[r²SCAN-D4//ωB97X-D3(BJ)] the gas-phase dissociative electron attachment e⁻ + GaF2Br → GaF2 + Br⁻ (remark: not checked against measurements): 0 K thermochemical threshold energy = 0.22 eV
[B2GP-PLYP-D3(BJ)//ωB97X-D3(BJ)] dissociative electron capture by gaseous GaH3(PH3) to give GaH2(PH3)⁻ and atomic hydrogen (remark: not checked against measurements): 0 K thermochemical threshold energy = 2.49 eV
[r²SCAN-D4//ωB97X-D3(BJ)] gas-phase ion-pair formation e⁻ + IrCp(py) → Ir(py)⁺ + Cp⁻ + e⁻, py: pyridine (remark: not checked against measurements): 0 K thermochemical threshold energy = 9.88 eV
[CCSD(T)//ωB97X-D3(BJ)] reaction SiHClBr(g) + e⁻ → SiHBr(g) + Cl⁻(g) (remark: not checked against measurements): 0 K thermochemical threshold energy = -0.26 eV
[B2GP-PLYP-D3(BJ)//ωB97X-D3(BJ)] electron-induced dipolar dissociation of gaseous WH2Cl into H⁻ and WHCl⁺ (remark: not checked against measurements): 0 K thermochemical threshold energy = 10.53 eV
[B2GP-PLYP-D3(BJ)//ωB97X-D3(BJ)] electron-induced dipolar dissociation of gaseous GeO(OH) into O⁻ and Ge(OH)⁺ (remark: not checked against measurements): 0 K thermochemical threshold energy = 9.37 eV
[B2GP-PLYP-D3(BJ)//ωB97X-D3(BJ)] gas-phase dissociative electron attachment e⁻ + Cu(OMe) → Cu + OCH3⁻ (remark: not checked against measurements): 0 K thermochemical threshold energy = 1.00 eV
[PBE0-D3(BJ)//ωB97X-D3(BJ)] gas-phase dissociative electron attachment e⁻ + Ti(CF3)(OMe)3 → Ti(CF3)(OMe)2 + OCH3⁻ (remark: not checked against measurements): 0 K thermochemical threshold energy = 2.64 eV